At the DFT (r2SCAN) level, Pt$_3$CuAl$_2$ (space group P4/mmm, No. 123) shows a Pt–Al nearest-neighbor distance of 2.57 Å and a Pt–Cu nearest-neighbor distance of 2.69 Å.
According to DFT (r2SCAN), Ba$_{12}$Ag$_6$In (space group Im-3, No. 204) has an Ag–Ag nearest-neighbor distance of 2.82 Å, a Ba–Ag nearest-neighbor distance of 3.34 Å and a Ba–In nearest-neighbor distance of 4.07 Å.
According to DFT (r2SCAN), Cu5As (space group Cmmm) has a Cu–Cu nearest-neighbor distance of 2.51 Å and a Cu–As nearest-neighbor distance of 2.58 Å.
According to DFT (r2SCAN), Sc$_2$Co$_3$Zn (space group P6$_3$/mmc, No. 194) has a Co–Co nearest-neighbor distance of 2.39 Å, a Co–Zn nearest-neighbor distance of 2.53 Å and a Sc–Co nearest-neighbor distance of 2.87 Å.